Simulation summary

* lone Co adatom on the Cr-alloyed Cu(111) surface, with Cr in 25% of top-layer sites: PBEsol (remark: the program warned about an electronic state; functionals disagree on its spin; the added element's arrangement is assumed) nearest-neighbor Cr distance at the lowest-energy site 1.93 Å, height above the topmost atom of the clean surface at the most stable adsorption site 1.43 Å, Bader charge at the preferred adsorption site -0.07 e, adatom local spin magnetic moment, magnitude, by Hirshfeld analysis at the energetically most favourable site 0.37 μB